DFT results

We ran r2SCAN meta-GGA on the potassium cobalt ruthenium oxide KCo3Ru4O12 (Im-3) and found that its B_0 is 233 GPa.
When the copper titanium oxide Cu2TiO4 (Imma) is calculated with r2SCAN+U, the B_0 is 172 GPa.
When Cr2Ti4SiC5 (P6_3/mmc) is calculated with r2SCAN meta-GGA, the B_0 is 196 GPa.
We ran r2SCAN+rVV10 on Cd4Hg8Ag2Pd4S3 (P-4m2) and found that its B_0 is 76 GPa.